LDA predicts that SnCuO2 (P4mm) (remark: doubtful: it includes the strain energy of another functional's geometry) has a formation energy of -1.0 eV per atom.

PET-OMat-S (machine-learned potential) predicts that ZrTi3N4 (C2/m) has a formation energy of -1.8 eV per atom.

rev-vdW-DF2 gives an atomically thin sheet of ordered Sn0.5Ge0.5O a formation energy of -1.3 eV per atom.

PET-OMAD-S (machine-learned potential) gives Pb3Zn3SSe5 (P3m1) a formation energy of -0.5 eV per atom.

r2SCAN+D3(BJ) gives In3Au2Sb (R3m) (remark: doubtful: it includes the strain energy of another functional's geometry) a formation energy of -0.2 eV per atom.

PBEsol predicts that Ga6Se7 (P21/m) has a formation energy of -0.4 eV per atom.

PET-OMAD-S (machine-learned potential) gives δ-TaN (Fm-3m) a formation energy of -1.1 eV per atom. In the lab, TaN (hexagonal) shows a formation enthalpy of -251 kJ/mol, or -1.3 eV/atom (298 K).

optB86b-vdW predicts that RuRe (R-3m) (remark: doubtful: it includes the strain energy of another functional's geometry) has a formation energy of 0.1 eV per atom.

PET-OMAD-S (machine-learned potential) gives antifluorite rubidium sulphide (Fm-3m) a formation energy of -1.0 eV per atom. Measurements on it find a formation enthalpy of -83.2 kcal/mol (298 K).

PET-OMat-S (machine-learned potential) predicts that As3N5 (Imm2) has a formation energy of 0.7 eV per atom.

LDA gives GeSSe (P-3m1) (remark: doubtful: it includes the strain energy of another functional's geometry) a formation energy of -0.2 eV per atom.

LAK predicts that In2Al2As2SbP (P1) (P1 order with 56% unlike pairs) (remark: doubtful: it includes the strain energy of another functional's geometry) has a formation energy of -0.4 eV per atom.